At the hybrid DFT (HSE06) level, (V_O + H) near the interface of GaN(0001) with overlying Al2O3 (GaN(0001)/a-Al2O3, Ga face, interface 1, distance 1.1 Å into a-Al2O3) (remark: one site in one model; includes a wider rearrangement of the stack; a lower structure may be missing; not checked against measurements) shows a binding energy of H relative to an interstitial H 5.1 Å into the amorphous Al2O3, E_F at the GaN midgap (positive = bound) of -0.84 eV.